DFT results

Calculations on cubic LiGaC (F-43m, cubic) with WC yield a compression modulus of 129 GPa.
Calculations on tetragonal YCo2Si2 (I4/mmm, tetragonal) (lattice parameters set to CaCo2Si2 values) with r²SCAN yield a calculated VBM–CBM gap of 0.00 eV.
With MS2, we obtain for cubic Ti4NiPt3Ge4 (P-43m, cubic) (remark: doubtful: it includes the strain energy of another functional's geometry) an E_form of -0.83 eV atom⁻¹.
With r²SCAN, we obtain for cubic CdThF6 (Fm-3m, cubic) (lattice parameters set to CaThF6 values) a softest optical mode frequency at q = 0 (negative if unstable) of 46.35 cm-1, a relative permittivity εr (electronic contribution, averaged over directions) of 1.962, an orientationally averaged refractive index in the long-wavelength limit of 1.401 and a birefringence (ne − no) of 0.000.